Calculated properties

* NbRu4MoC6 [P-6m2], uniaxial strain ε = +3% along [0001]: PBE electronic density of states near the Fermi level (within about 0.4 eV) 0.537 states/eV per atom